Calculated properties

| crystal | symmetry | system | theory | quadrupole coupling eQVzz/h of ¹⁴N [MHz] | net spin on the atom (in its Voronoi cell) [electrons] |
|---|---|---|---|---|---|
| wurtzite AlN | P63mc | Os on Al's site, charge -1, spin 1, about C3v symmetry, nucleus: N with 3 Al at 1.87 Å and 1 Os at 2.17 Å, 2.17 Å from the atom with the most spin | r2SCAN on HSE06 geometries | 2.01 | 0.030 |